First-principles data

## a Ga dangling bond (backed by two As and one O) near the interface of Al2O3 on cation-terminated In0.5Ga0.5As(001), 0.5 Å into the In0.5Ga0.5As from interface 1, the upper cation-terminated (001) face of In0.5Ga0.5As against Al2O3, total charge +1, reaction: Ga-H → bare Ga + H in a nearby bond
r2SCAN + transition-state theory with a kT/h prefactor results
remark: one path at one site in one model; the bonds that change differ from those named; a higher saddle may be missing; not checked against measurements
log10 of the zero-point-corrected reverse rate per second (at 125 °C): 1.5
log10 of the zero-point-corrected reverse rate per second (at 400 °C): 6.4

## a Ge dangling bond (backed by three Ge) near the interface of GeO2 on Ge(001), 1.5 Å into the Ge from interface 2, total charge 0, reaction: Ge• + H2 → Ge-H + H
LC-ωPBE + transition-state theory with a kT/h prefactor results
remark: one path at one site in one model; the released atom ends up bonded, not free; not checked against measurements
log10 of the zero-point-corrected reverse rate per second (at 125 °C): 9.7
log10 of the zero-point-corrected reverse rate per second (at 400 °C): 11.2

## a Si dangling bond (backed by two Ge and one O) near the interface of HfO2/SiO2 on Si0.75Ge0.25(001) strained to Si, 0.4 Å into the Si0.75Ge0.25 from interface 4, the lower (001) face of Si0.75Ge0.25 against SiO2, total charge +1, reaction: Si-H + H on an anion → bare Si + H2
r2SCAN + transition-state theory with a kT/h prefactor results
remark: one path at one site in one model; the same calculation in HSE06 missed its lab check
log10 of the zero-point-corrected reverse rate per second (at 125 °C): 5.8
log10 of the zero-point-corrected reverse rate per second (at 400 °C): 9.0

## regular O atom near the a-HfO2/a-InGaZnO4 interface, 4.0 Å into the amorphous InGaZnO4 from interface 1, total charge +1, reaction: O-H → H on another O, sought towards the channel's middle
HISS + transition-state theory with a kT/h prefactor results
remark: one path at one site in one model; an end point may not be fully relaxed; may include a change elsewhere in the stack; not checked against measurements
log10 of the zero-point-corrected reverse rate per second (at 125 °C): 9.7
log10 of the zero-point-corrected reverse rate per second (at 400 °C): 11.2

## vacant oxygen site near the boundary between amorphous SiO2 and the (010) face of β-phase Ga2O3, 0.8 Å into the β-Ga2O3 from interface 1, total charge +1, reaction: H in the O vacancy → the vacancy + H on a nearby anion
r2SCAN + transition-state theory with a kT/h prefactor results
remark: one path at one site in one model; an end point may not be fully relaxed; the products have a lower arrangement; not checked against measurements
log10 of the zero-point-corrected reverse rate per second (at 125 °C): 3.3
log10 of the zero-point-corrected reverse rate per second (at 400 °C): 7.5

## regular O atom near the a-SiO2/a-InGaZnO4 interface, 4.2 Å into the amorphous InGaZnO4 from interface 1, total charge +1, reaction: O-H → H on another O, sought towards the channel's middle
HISS + transition-state theory with a kT/h prefactor results
remark: one path at one site in one model; not checked against measurements
log10 of the zero-point-corrected reverse rate per second (at 125 °C): 8.9
log10 of the zero-point-corrected reverse rate per second (at 400 °C): 10.8

## regular Si–Si pair bond in the near-interface region of Si4O5N2 on Si(001), 1.0 Å into the Si from interface 1, total charge +1, reaction: among the atoms of Si-H-Si, a step that breaks Si-H and Si-H and forms Si-Si and O-H
HISS + transition-state theory with a kT/h prefactor results
remark: one path at one site in one model; a more direct path may be much lower; the products have a lower arrangement; not checked against measurements
log10 of the zero-point-corrected reverse rate per second (at 125 °C): 4.4
log10 of the zero-point-corrected reverse rate per second (at 400 °C): 8.1

## Si dangling bond bonded to two O atoms and one Si atom near the interface between SiO2 and Si(001) in model 2, 0.9 Å into the amorphous SiO2 from interface 1, total charge +1, reaction: Si-H → bare Si + H in a nearby bond
HSE06 + transition-state theory with a kT/h prefactor results
remark: one path at one site in one model; this method missed its lab check
log10 of the zero-point-corrected reverse rate per second (at 125 °C): 6.8
log10 of the zero-point-corrected reverse rate per second (at 400 °C): 9.5